First-principles data

DFT (LDA) predicts that wurtzite AlN with Ca on 16.7% of the cation sites and Ti on 16.7% of the cation sites ((0001) film at -2% biaxial strain, one quasi-random Al32Ca8Ti8N48 cell, lowest unconstrained path found for polarization reversal in 48 formula units) (remark: not checked against measurements) has a ferroelectric switching barrier of 63.4 meV per formula unit. r²SCAN-D4//ωB97X-D3(BJ) (ωB97X-V for some structures) gives an intermediate complex in the ligand exchange MoOF4 + Al(C2H5)3 → MoO(C2H5)F3 + Al(C2H5)2F in the gas phase (total spin 0, having both the existing and the new bonds) (remark: not checked against measurements) an enthalpy relative to the separated reactants at 298 K of -76.5 kJ/mol. PBEsol ΔSCF on r²SCAN+rVV10 geometries predicts that a C atom (in C2H5; bonded to 3 H and C) of reacted AlEt3 (split into C4H10AlF (with F from the slab, on F) and C2H5 (on Si)) on fluorine-passivated Si(100)-2×1 surface with a single F on every dimer atom (adsorption density 0.85 nm⁻²) (remark: its lab check passed, but had no case like this; other products may be lower) has a C 1s BE (vs. E_vac of the adsorbate-free surface, one-point calibration to experiment) of 290.31 eV. rev-vdW-DF2//r²SCAN+rVV10 predicts that the reaction Ga* + 3 F* + 2 H2(g) → Ga vacancy + GaH2F(g) + 2 HF(g) at a top Ga atom (originally bonded to 5 F) on GaF3(01-12) at its fivefold site (2.01 nm² cell) (remark: r2SCAN+rVV10 missed its lab check on which materials etch) has a ΔE_rxn per atom removed (overall reaction) of 4.68 eV. ωB97M-V/SMD//B3LYP-D4 predicts that the aqueous cleavage of the Si-N bond of the silicon oxynitride cluster model Si(OSiH3)(NH2)2-NHSiH3 by HF with HCl (associative reaction path, 1 M etchant as a preformed complex, 3 added explicit waters) (remark: this method missed its lab check) has a ΔE_elec of the reactant complex vs. separated reactants of -98.5 kJ/mol, an electronic energy of the first transition state (Si–F bond formation with 4 hydrogen transfers) with respect to the isolated reactants of -94.0 kJ/mol, a ΔEel (separated reactants → INT1 adduct) of -185.6 kJ/mol, an electronic energy of transition state 2, where the silicon–oxygen bond forms, relative to infinitely separated reactants of -153.9 kJ/mol, an E_elec rel. to isolated reactants (2nd intermediate, adduct) of -193.3 kJ/mol and an electronic energy of TS3 (3 H transfers) relative to the separated reactants of -161.3 kJ/mol. hybrid DFT (HSE06) gives interstitial H near the interface of Al2O3 on Al0.25Ga0.75N(0001) (4.6 Å into the amorphous Al2O3 from interface 2, the N face, (000-1), of Al0.25Ga0.75N against Al2O3, bonded to 1 O at charge +1, bonded to 2 Al at charge -1) (remark: one site in one model; a metastable level; this method missed its lab check; includes rebonding) a vertical charge transition level above the Al0.25Ga0.75N VBM (charge 0 → -1) of 3.59 eV, a Franck-Condon relaxation energy in charge state -1 after the vertical transition from 0 of 2.15 eV and a ΔQ = (Σ mi ΔR_i²)^½ between charge states 0 and -1 of 3.1 amu^½ Å. TASK predicts that oxygen vacancy near the HfO2/Ge(001) interface (1.1 Å into the amorphous HfO2 from interface 2, the lower (001) face of Ge against HfO2, at a site bonded to 1 Ge + 1 Hf) (remark: one site in one model; shallow levels aren't counted; includes a wider rearrangement of the stack; a nearby site is lower; a lower state of another sort isn't counted) has a thermodynamically stable charge state across the entire band gap of Ge of 0.00 e. HSE06 on r²SCAN+rVV10 geometries gives rocksalt-structured GaN with 8.33% of its cation sites taken by Be and 8.33% by Hf (stress-free, Ga40Be4Hf4N48 SQS supercell, one configuration) (remark: the same calculation in r2SCAN+rVV10 missed its lab check) a relative energy with respect to the wurtzite phase of 751.3 meV per formula unit. detailed balance with unit sticking on rev-vdW-DF2 predicts that Al(CH3)2(iPr-amd) adsorbed on Al-terminated NiAl(100) (iPr-amd: N,N'-diisopropylacetamidinate) (remark: this method missed its lab check on binding energies; some starts fell apart, so it may be short-lived) has a log10 k_des (s⁻¹) at 200 °C of -1.8, a log10 k_des (s⁻¹) at 300 °C of 2.3 and a log10 k_des (s⁻¹) at 400 °C of 5.2. r²SCAN+rVV10 gives the band of the rock of CH2 bonded to C and N (mixed with the rock of CH3 bonded to C; one mode per cell) at the reacting site after the step Ge-H* + Hf(NEtMe)4 → Ge-NEtMe* + HfH(NEtMe)3 on H-passivated Ge(100)-2×1 surface made up of H–Ge–Ge–H dimers (cell area 1.3 nm²) (remark: the product may have lower forms) a harmonic normal-mode frequency of 802 cm⁻¹ and an ω_harm (D in place of H) of 594 cm⁻¹. DFT (r2SCAN) predicts that an O atom (bonded to 2 Ga; 1.44 Å from the defect) at interstitial H (charge +1; as a hydroxyl; nearest metals Ga at 2.2 Å, Ga at 2.4 Å, Ga at 2.6 Å, Ga at 3.1 Å and Zn at 3.3 Å) in amorphous ternary oxide containing gallium and zinc in a mole ratio of 2 to 1 (remark: not checked against measurements; a learned potential made the glass; without the cell's charged background, about 0.2 eV higher per unit of positive charge; with the core hole its sign may differ) has an initial-state chemical shift of the O 1s binding energy from its mean in the defect-free film of -0.32 eV and a defect-induced initial-state shift in the O 1s binding energy of the same atom of 0.46 eV. DD-PBE0 on HSE06 geometries predicts that the S-Ti pair (S_O–Ti_Hf) in monoclinic hafnia (charge -2, spin 1, on the O site with 3 Hf at a mean 2.08 Å, about C1 symmetry, nucleus: Ti with 6 O at 2.16 to 2.31 Å and 1 S at 2.33 Å, part of the defect and with the most spin) (remark: not checked against measurements) has a ⁴⁷Ti QCC of -35.1 MHz.